Computed values

When Ca$_{6}$RuSb$_{2}$ (space group P$\bar{6}$2m) is calculated with r²SCAN+rVV10, the plasma frequency is 1.02 eV, the rms Fermi velocity is 1.90 ×10⁵ m/s, the resistivity times mean free path is 113 ×10⁻¹⁶ Ω m², the lowest plasma frequency is 0.67 eV, the highest plasma frequency is 1.49 eV and the resistivity times mean free path along best axis is 61.0 ×10⁻¹⁶ Ω m². We ran r2SCAN on Y$_{5}$Zn$_{2}$Sb (space group I4/mcm) and found that its plasma frequency is 1.75 eV, its rms Fermi velocity is 2.33 ×10⁵ m/s, its resistivity times mean free path is 40.0 ×10⁻¹⁶ Ω m², its lowest plasma frequency is 1.72 eV, its highest plasma frequency is 1.81 eV and its resistivity times mean free path along best axis is 38.0 ×10⁻¹⁶ Ω m².